DFT results

vdW-DF predicts that the (001) face of MoW₂Si₆ in #21 (19.9 Å film) has a work function of 4.23 eV.
r²SCAN gives the (100) face of TaSiAs in #129 (7.0 Å film) a work function of 4.49 eV.
GGA-PBE gives the (100) face of tetragonal rutile vanadium(IV) oxide (6.8 Å film) a work function of 5.33 eV. In experiments on VO2 (P21/c), the work function is 4.81 eV.
GGA-PBEsol predicts that the (112̄0) face of thallium bismuth ditelluride in #166 (6.7 Å film) has a work function of 4.38 eV.